[PBEsol on rescaled r2SCAN geometries (VASP)] cubic boron phosphide (BP) (F-43m), N_P at the (111) CTB, rotation twin boundary, defect charge 0, with respect to the same defect in the bulk (remark: not checked against measurements): site energy (1.0 Å from the fault's middle towards the cation face, in hexagonal stacking) = 0.094 eV, site energy (1.6 Å from the fault's middle towards the anion face, in cubic stacking) = 0.016 eV, site energy (4.3 Å from the fault's middle towards the anion face, in cubic stacking) = 0.003 eV
[r2SCAN (VASP)] cubic scandium trialuminide (Al₃Sc) (Pm-3m), Mg_Al at the (111) CTB, mirror-related twin domains, vs. its bulk position (remark: not checked against measurements; the reference site may not be converged): site energy (0.0 Å from the fault's middle, beside 8 Al and 4 Sc) = 0.040 eV, site energy (2.3 Å from the fault's middle, beside 8 Al and 4 Sc) = 0.014 eV, site energy (4.7 Å from the fault's middle, beside 8 Al and 4 Sc) = 0.013 eV
[PBEsol on rescaled r2SCAN geometries (VASP)] Au (Fm-3m), Hf on Au's site at the coherent twin boundary on (111), relative to its site in the bulk (remark: not checked against measurements): site energy (0.0 Å from the fault's middle, in hexagonal stacking) = 0.042 eV, site energy (2.4 Å from the fault's middle, in cubic stacking) = -0.005 eV
[PBEsol] cubic platinum (Pt) (Fm-3m), Fe solute atom at the (111) surface, unreconstructed vicinal (332) surface, close-packed B-type steps (triangular microfacet), terrace width 12.8 Å, one Fe per 8.3 Å of step length, relative to Fe substituting for a surface Pt atom at the terrace center (remark: not checked against measurements): site energy (in place of a step-edge Pt atom) = -0.06 eV, site energy (in place of a top-layer Pt atom at the step's foot) = -0.05 eV, site energy (attached to the step as an adatom, with the extra Pt atom at the bulk's energy) = 0.35 eV, site energy (as an adatom on the terrace, with the extra Pt atom at the bulk's energy) = 1.10 eV
[HSE06 on r2SCAN geometries (VASP)] cubic germanium (Ge) (Fd-3m), Ge-site O at the (111) ISF, charge state 0, relative to its bulk site (remark: not checked against measurements): site energy (0.4 Å from the fault's middle, in hexagonal stacking) = -0.121 eV, site energy (2.9 Å from the fault's middle, in hexagonal stacking) = -0.014 eV
[PBEsol on rescaled r2SCAN geometries (VASP)] cubic silver (Ag) (Fm-3m), Mg_Ag at the (111) CTB, with respect to the same site in the bulk (remark: not checked against measurements): site energy (0.0 Å from the fault's middle, in hexagonal stacking) = -0.015 eV, site energy (2.4 Å from the fault's middle, in cubic stacking) = -0.007 eV
[r2SCAN (VASP)] hexagonal cadmium selenide (CdSe) (P6₃mc), Na solute atom at an Cd lattice site near the I2 SF on (0001), q = -1, with respect to the same defect in the bulk on the polar fault's low-energy side (remark: not checked against measurements; uncertain by about 0.01 eV from the potential step across the fault): site energy (0.4 Å from the fault's middle towards the cation face, in cubic stacking) = 0.034 eV, site energy (3.1 Å from the fault's middle towards the anion face, in cubic stacking) = 0.054 eV, site energy (4.0 Å from the fault's middle towards the cation face, in hexagonal stacking) = 0.006 eV, site energy (11.1 Å from the fault's middle towards the cation face, in hexagonal stacking) = 0.001 eV
[PBEsol] Cu (Fm-3m), solute Pt on the (111) surface, unreconstructed, with the A step (close-packed, with a square microfacet), on the vicinal (557) surface with terraces 12.4 Å wide, one Pt per 7.6 Å of step, relative to Pt in place of a top-layer Cu atom in the terrace's middle (remark: not checked against measurements): site energy (in place of a step-edge Cu atom) = 0.29 eV, site energy (in place of a top-layer Cu atom at the step's foot) = -0.06 eV, site energy (attached to the step as an adatom, with the extra Cu atom at the bulk's energy) = 0.90 eV, site energy (as an adatom on the terrace, with the extra Cu atom at the bulk's energy) = 2.03 eV
[PBEsol on rescaled r2SCAN geometries (VASP)] C (Fd-3m), Al on C's site at the intrinsic stacking fault on (111), charge 0, with its carrier, as in a heavily doped crystal, relative to its site in the bulk (remark: not checked against measurements): site energy (0.3 Å from the fault's middle, in hexagonal stacking) = -0.657 eV, site energy (1.8 Å from the fault's middle, in hexagonal stacking) = -0.235 eV
[PBEsol] cubic molybdenum (Mo) (Im-3m), Pd solute atom at the (110) surface, unreconstructed vicinal (5 4 -1) surface, steps along [1-11], terrace width 11.5 Å, one Pd per 8.1 Å of step length, relative to Pd substituting for a surface-layer Mo atom at the terrace center (remark: not checked against measurements): site energy (in place of a step-edge Mo atom) = -0.30 eV, site energy (in place of a top-layer Mo atom at the step's foot) = 0.62 eV, site energy (attached to the step as an adatom, with the extra Mo atom at the bulk's energy) = -0.27 eV, site energy (as an adatom on the terrace, with the extra Mo atom at the bulk's energy) = 0.14 eV